Calculated properties

Compound & Space group & measured & Method & Result \\
\hline
Ba2NaKF6 & No. 11 & - & r2SCAN meta-GGA & formation energy -3.60 eV/atom \\
Fe3Na2O5 & No. 164 & - & PBE+U & volume 11.3 Å³/atom \\
Sr4FeBeC4N4 & No. 12 & - & r2SCAN meta-GGA & magnetic moment 0.00 μB/atom \\
Al15V3Ta2 & No. 139 & - & DFT (PBE) & volume 15.2 Å³/atom \\
CaFe2O4-type LiFeTiO4 & Pnma & LiFeTiO4 (spinel, Fd-3m): saturation moment per atom 0.02 μB (quenched from 1000 °C) & r2SCAN+U & largest atomic moment 4.00 μB; magnetisation 0.00 T; lead of parallel spins over the best other order -1 meV per magnetic atom \\
SiP2O7 & P63/m & - & r2SCAN meta-GGA & formation energy -2.50 eV/atom \\
CoMnO(PO4) & C2/c & - & r2SCAN+rVV10 & largest altermagnetic splitting 0.26 eV; mean altermagnetic splitting 0.045 eV; lead of the best altermagnetic order over the best other 2.4 meV per magnetic atom \\
Tl2HgSnSe4 & I-42m & - & DFT (PBE) & magnetic moment 0.00 μB/atom \\